{"compound": "H_O in a-GaZnO (Ga:Zn = 5:1)", "system": "charge state +1, H bonded to two Ga atoms (1.62 and 1.67 Å), closest O 2.57 Å away from H", "method": "DFT-r2SCAN", "remark": "a learned potential made the glass; this method's wavenumbers just missed their lab check", "highest harmonic vibrational frequency of H [cm⁻¹]": 2013, "Bader net charge on hydrogen [e]": -0.46}
{"compound": "Ge", "system": "divacancy (V2) (V_Ge–V_Ge), at the measured lattice, charge -3, spin 1/2, about C1 symmetry, nucleus: Ge with 3 Ge at 2.48 to 2.52 Å, 3.29 Å from the atom with the most spin", "method": "PBEsol on HSE06 geometries", "remark": "probably depends on the cell's size; sensitive to the k-mesh; the isotropic part lacks core polarization", "isotropic hyperfine coupling A_iso of the ⁷³Ge nucleus [MHz]": -36.9, "b(⁷³Ge) (hyperfine tensor with A∥ = a + 2b) [MHz]": -1.92}
{"compound": "amorphous phase of In-Ga-Zn-O with 1:2:1 cation stoichiometry", "system": "H atom (neighbours Zn at 1.55 Å (which has 4 O), Ga at 2.06 Å (4 O); nearest O at 2.43 and 2.44 Å) at interstitial H (charge -1; as H on metal; nearest metals Zn at 1.5 Å, Ga at 2.1 Å, In at 3.3 Å, Zn at 3.4 Å and Ga at 3.5 Å)", "method": "DFT-r2SCAN", "remark": "such values missed their lab check, which had only other elements; a learned potential made the glass; usually not the lowest form at this charge; includes a lasting rearrangement of the glass", "²H quadrupole coupling constant C_Q [MHz]": 0.075, "quadrupolar asymmetry parameter η_Q": 0.23}
{"compound": "the reaction CH3N* → CH2N* + H* on Si-terminated TaSi2(10-12)", "method": "RPBE//rev-vdW-DF2", "remark": "not checked against measurements; the surface itself rearranges", "Δ_rE for separately adsorbed species [eV]": 0.54}
{"compound": "Si-centred dangling bond with mixed Si₂O back-bonding near SiO₂ on Si-strained Si₀.₇₅Ge₀.₂₅(001)", "system": "0.7 Å into the Si0.75Ge0.25 from interface 2, total charge 0, reaction: Si• + HF → Si-F + H", "method": "r2SCAN + transition-state theory with a kT/h prefactor", "remark": "one path at one site in one model; the released atom ends up bonded, not free; not checked against measurements", "decadic logarithm of the forward rate constant in 1/s, corrected for zero-point energy, at 125 °C": 5.0, "decadic logarithm of the forward rate constant in 1/s, corrected for zero-point energy, at 400 °C": 8.5, "log10 of the ZPE-corrected reverse rate constant in s⁻¹ at 125 °C": -7.9, "log10 of the ZPE-corrected reverse rate constant in s⁻¹ at 400 °C": 0.8}
{"compound": "Y-doped rutile TiO₂ with 2 Y replacing Ti and 1 O vacancy per 8 formula units", "system": "Imm2 symmetry, lowest in energy of the configurations tested, relaxed at zero stress, axes as in ideal rutile (a ≤ b)", "method": "r2SCAN+rVV10", "remark": "not checked against measurements; undoped rutile TiO2 comes out much too soft; includes local shifts around the defects", "average polar shift of Ti in the a direction [Å]": 0.082, "average polar displacement of Ti along b [Å]": 0.082, "mean Ti polar displacement along the c axis [Å]": 0.000, "P_ionic from formal oxidation states [μC/cm2]": 10.5}
{"compound": "AlN", "system": "vacancy-Zr pair (V_Al–Zr_Al), lowest-energy configuration for each charge state", "method": "DD-r2SCAN", "remark": "not checked against measurements", "relaxation volume of the defect with charge -2, electron chemical potential at the VBM [Å^3]": 10.9, "relaxation volume for q = -2, E_F at the CBM [Å^3]": -3.1, "dΔE_f/dε for (001) in-plane biaxial strain (positive in tension), q = -2, ε_F = 0 at the VBM [meV/%]": -674, "lowest slope of formation energy vs. tensile strain among defect orientations, uniaxial stress along [100], charge -2, Fermi level at the valence band maximum [meV/%]": -259, "max ∂E_form/∂ε for [100] uniaxial stress, tension positive, maximum taken over orientations, charge state q = -2, ε_F = VBM [meV/%]": -230}
{"compound": "YAG (Al₅O₁₂Y₃)", "space_group": "Ia-3d, no. 230", "system": "P on the O site (P_O), μ_i = μ_i(pure element) for every species", "method": "rev-vdW-DF2 with HSE06 band edges", "remark": "not checked against measurements", "formation energy with the Fermi level at midgap [eV]": 8.45, "most stable charge state with the Fermi level at midgap [e]": 1}
{"compound": "the reaction NH2* + O* → NH* + OH* on Mo(111)", "method": "harmonic transition-state theory on optB88-vdW//rev-vdW-DF2", "remark": "the same calculation in rev-vdW-DF2 missed its lab check on barriers", "log10 of the forward rate constant in site⁻¹ s⁻¹ at 200 °C and unit coverages": 5.5, "log10 of the forward rate constant in site⁻¹ s⁻¹ at 300 °C and unit coverages": 6.8, "log10 of the forward rate constant in site⁻¹ s⁻¹ at 400 °C and unit coverages": 7.6, "log10 of the reverse rate constant in s⁻¹ at 300 °C, per site at unit coverages": 9.8}
{"compound": "tBuCOOH adsorbed on dried amorphous SiO2, with strained, exposed Si and 1.4 free OH per nm²", "system": "coverage 0.69 per nm², intact", "method": "HSE06-D3//r2SCAN+rVV10", "remark": "the same calculation in r2SCAN+rVV10 missed its lab check; one small patch, and a learned potential made the glass; the surface is metastable, as it has a lower form; at best metastable, as a reacted form is lower in r2SCAN+rVV10", "adsorption energy E_ads (negative = exothermic) [eV]": -1.71}
{"compound": "GaLi₂Rh", "space_group": "F-43m, no. 216", "method": "RPBE + Boltzmann transport", "remark": "the same calculation in r2SCAN missed its lab check", "phonon-limited electrical resistivity at 295 K [μΩ cm]": 8.67, "phonon-limited electrical resistivity at 373 K [μΩ cm]": 11.3, "phonon-limited electrical resistivity at 673 K [μΩ cm]": 21.1}
{"compound": "gaseous SnMe3(CF3)", "system": "name: trimethyl(trifluoromethyl)tin", "method": "ωB97M-V//ωB97X-D3(BJ)", "remark": "not checked against measurements", "vertical ionization energy [eV]": 10.31, "adiabatic ionization energy [eV]": 9.07}
{"compound": "dissociative electron ionisation of an isolated SOF₄ molecule giving neutral SOF₃, F⁺ and 2 outgoing electrons", "method": "B2GP-PLYP-D3(BJ)//ωB97X-D3(BJ)", "remark": "not checked against measurements", "0 K thermochemical threshold energy [eV]": 20.94}
{"compound": "isolated Rh⁰–Pt⁰ atom pair", "system": "Φ = V/V_C, with V_C the bare-nucleus Coulomb repulsion, lowest electronic state found", "method": "scalar-relativistic r2SCAN", "remark": "not checked against measurements; lacks spin-orbit coupling, which matters here", "Coulomb screening factor for atoms 1.1 Å apart": 0.00338, "Coulomb screening factor for atoms 1.2 Å apart": 0.00229, "Coulomb screening factor for atoms 1.3 Å apart": 0.00154, "Coulomb screening factor for atoms 1.4 Å apart": 0.000992, "Coulomb screening factor for atoms 1.5 Å apart": 0.000614, "Coulomb screening factor for atoms 1.6 Å apart": 0.000354}
{"compound": "Ga-Zn-O in the amorphous phase (Ga:Zn at. ratio 1:1)", "system": "Ga atom (neighbours O at 1.83, 1.88, 1.94 and 2.08 Å; nearest metal Ga at 2.72 Å; 1.84 Å from the defect) at an O vacancy (charge +1; the missing O was bonded to 2 Ga and 1 Zn; nearest metals Ga at 1.6 Å, Ga at 1.8 Å, Zn at 2.5 Å, Ga at 3.0 Å and Zn at 3.3 Å)", "method": "DFT-r2SCAN", "remark": "not checked against measurements; a learned potential made the glass; this method's Ga and In couplings were 30 to 70% too small in two measured radicals; the isotropic part lacks core polarization; this form is never the stable one in HSE06", "isotropic average Tr(A)/3 of the ⁶⁹Ga hyperfine tensor [MHz]": 390, "gallium-69 principal hyperfine value of least magnitude [MHz]": 352, "⁶⁹Ga hyperfine tensor eigenvalue of second-largest magnitude [MHz]": 357, "⁶⁹Ga hyperfine coupling A_zz (largest-magnitude principal value) [MHz]": 461}
{"compound": "bare W(110)", "system": "reaction MoOCl4 → MoOCl3* + Cl* at a full inhibitor layer of butylphosphonic acid (bound by BuPO3H2 → PC4H10O3* + ½ H2; 5.4 per nm²), less one molecule per cell,, 1.48 nm² cell", "method": "r2SCAN+rVV10", "remark": "the inhibitors move aside, over an unknown barrier; the reference layer relaxed to a lower form", "q_Bader of the reacting Mo atom at the transition state [e]": 1.69, "q_Bader of the reacting Cl atom at the transition state [e]": -0.71}